First-principles data

[HSE06 on r²SCAN geometries] amorphous Ga-Zn oxide (Ga:Zn = 1:2), Zn atom (bonded to 4 O; to 5 O without the defect; 2.30 Å from the defect) at an O vacancy holding two H (charge +2; as one H on metal and a hydroxyl; the missing O was bonded to 2 Ga and 1 Zn; nearest metals Ga at 1.8 Å, Ga at 1.9 Å, Zn at 2.3 Å, Zn at 2.7 Å and Zn at 3.6 Å) (remark: such values missed their lab check; a learned potential made the glass): quadrupole coupling C_Q of ⁶⁷Zn = 47.7 MHz
[PBE0-D3(BJ)//ωB97X-D3(BJ)] the gas-phase dissociative electron attachment e⁻ + SiH3(NHtBu) → SiH3⁻ + NHtBu (remark: not checked against measurements): thermochemical threshold energy at 0 K = 2.60 eV
[RPBE ΔSCF on r²SCAN+rVV10 geometries] 0.25 ML O(fcc)/Ir(111)-(2×2), C atom (bonded to 3 H and Si; one of 2 alike) of intact adsorbed SiMe2(NMe2)2, coverage 0.98 per nm² (remark: not checked against measurements): core-level C 1s binding-energy shift (relative to C bonded to 3 H and Si in gaseous SiMe2(NMe2)2, after adding the adsorbate-free surface's work function) = 0.21 eV
[r²SCAN+rVV10] hydroxylated m-HfO2(-111) surface (OH coverage: 2.3 nm⁻² terminal, 2.3 nm⁻² bridging), loss peak (mostly the bend of OH bonded to two Hf) in the infrared difference spectrum (after less before, reacting groups only, field normal to the surface, 20 cm-1 line width) of the step O-H* + HfBr4 → O-HfBr3* + HBr, 1.3 nm² cell (remark: not checked against measurements; the product may have lower forms): infrared intensity lost (per cell, as that of one line of the same height) = 1.5 km/mol
[ωB97M-V/C-PCM//B3LYP-D4] reaction Si(OH)2F-OSi(OH)3 + HO2⁻ (aq, Si-O cleavage, anion O-O bond kept, SiO2 cluster model), 3 further explicit waters, etchant at 1 mol/L, associative path (remark: this method missed its lab check; the change with temperature is unreliable): log10 of the Eyring rate per bond in s⁻¹ (80 °C, 1 mol/L of etchant) = 5.0
[PBE0-D3(BJ)//ωB97X-D3(BJ)] the gas-phase dissociative electron attachment e⁻ + CF3OCH3 → CH3OCF2⁻ (rearranged) + F, parent molecule: methyl trifluoromethyl ether (remark: not checked against measurements): thermochemical threshold energy at 0 K = 1.57 eV
[LC-ωPBE-D3(BJ)/SMD//B3LYP-D4] Si–Si scission by aqueous N(CH3)4⁺/OH⁻ in SiH2(SiH3)-SiH3 (Si cluster model), 3 further explicit waters, etchant at 1 mol/L, its parts already together, associative path (remark: this method missed its lab check; the change with temperature is unreliable): log10 of the Eyring rate per bond in s⁻¹ (80 °C, 1 mol/L of preassociated etchant) = 1.3
[DFT-r2SCAN] InGaZnO4 in a low-density amorphous state at 5.53 g/cm³, O atom (bonded to 2 Ga and 1 Zn; 3.68 Å from the defect) at an O vacancy holding two H (charge +2; as one H on metal and a hydroxyl; the missing O was bonded to 2 In and 1 Zn; nearest metals In at 2.1 Å, In at 2.1 Å, Zn at 2.6 Å, Zn at 3.6 Å and Zn at 3.6 Å) (remark: such values missed their lab check; a learned potential made the glass): quadrupole coupling C_Q of ¹⁷O = 4.82 MHz, field-gradient asymmetry η = 0.76
[r²SCAN+rVV10 on rescaled rev-vdW-DF2 geometries] substitutional Mn at a site 2.5 Å below the Cu(110) surface (remark: the same calculation in rev-vdW-DF2 missed its lab check on pure metals): substitution energy (Mn taken from a free Mn atom, Cu returned to solid Cu) = -3.41 eV, segregation energy (from the like site 3.7 Å deep, negative if this site is favored) = -0.12 eV
[r²SCAN+rVV10] amorphous SiO2 with a surface OH concentration of 4.1 per nm², reaction O-H* + (O)2SiHCl* → (O)3SiH* + HCl (later ligand exchange; following O-H* + SiHCl3 → O-SiHCl2* + HCl and then O-H* + O-SiHCl2* → (O)2SiHCl* + HCl; the grafted Si is bonded to two O of the surface), 1.45 nm² cell (remark: may be largely strain; one patch of a glass that a learned potential made): length of the new Si-O bond in the product = 1.66 Å
[RPBE//PBE0-D3(BJ)] gas-phase reaction Co(iPr-amd)2 → Co(iPr-amd) + iPr-amd, iPr-amd: N,N'-diisopropylacetamidinate (remark: not checked against measurements): reaction enthalpy at 298 K = 310.4 kJ/mol
[HSE06 on r²SCAN geometries] amorphous In-Ga-Zn oxide (In:Ga:Zn = 2:1:2), In atom (bonded to 6 O; 3.04 Å from the defect) at interstitial H (charge -1; as a hydroxyl; nearest metals Zn at 2.4 Å, Zn at 2.4 Å, Zn at 2.6 Å, In at 2.9 Å and In at 3.0 Å) (remark: such values missed their lab check, which had only other elements; a learned potential made the glass; it may ionize in a larger cell; metals trap two of the electrons, and in HSE06 such forms are almost never as stable as charge +1; includes a lasting rearrangement of the glass): quadrupole coupling C_Q of ¹¹⁵In = 225 MHz